When NiRh4CuIn2 in P4/mmm is calculated with r²SCAN+SOC, the magnetic anisotropy constant K is -0.35 MJ/m³ and the magnetocrystalline energy is -0.26 meV per magnetic atom.